Computed values

We ran HISS on Al3Y4Zn [P4/mmm, No. 123] and found that its calculated band gap E_g is 0.00 eV.
We ran WC on LaGe2NbO8 [I-4m2] and found that its calculated band gap E_g is 2.49 eV.
We ran HSE06 on ordered Cd0.25Hg0.75Te [I-42m, No. 121] (at p = 3 GPa) and found that its calculated band gap E_g is 0.48 eV.
When Ca3N8Ru2Sr5 [P1, No. 1] is calculated with HSE06, the calculated band gap E_g is 0.95 eV.
When Li2RbSb [R-3m, No. 166] is calculated with r2SCAN, the calculated band gap E_g is 0.94 eV.
We ran HSEsol on BeZn4S4Te [R3m] and found that its calculated band gap E_g is 1.21 eV.
When BeSeTeZn [Pmm2, No. 25] is calculated with LDA, the calculated band gap E_g is 1.40 eV.
We ran r2SCAN on AgBaFSe [P4/nmm, No. 129] (ε = +3% along [100], all other strain components zero) and found that its calculated band gap E_g is 1.61 eV.
As measured, O2Sn (P42/mnm) has a band gap of 3.5 eV (approximate). We ran PBEsol+U on O2Sn [Pnma, No. 62] and found that its calculated band gap E_g is 1.56 eV.
When O2S3Sc2Sr2 [C2/m, No. 12] is calculated with DD-r2SCANH+SOC, the calculated band gap E_g is 3.61 eV.
When VFeIrPt [Pmmm] is calculated with r2SCAN (remark: doubtful), the calculated band gap E_g is 0.00 eV.
We ran HSE06 on MgNa2Se4Sn [I-4, No. 82] and found that its calculated band gap E_g is 2.71 eV.
We ran WC+SOC on ScSnZn2 [P4/mmm, No. 123] and found that its calculated band gap E_g is 0.00 eV.
We ran HSE06 on Cl4MgNa2 [Cmmm, No. 65] and found that its calculated band gap E_g is 6.67 eV.
When AlAu2F6Na [R-3, No. 148] is calculated with HSE06, the calculated band gap E_g is 2.46 eV.
When unstrained O2Zr (phase not stated) is measured, the band gap is 5.8 eV (indirect). We ran r2SCAN on anatase-type O2Zr (under biaxial strain of +2.4% in the (110) plane, other dimensions fixed) and found that its calculated band gap E_g is 4.36 eV.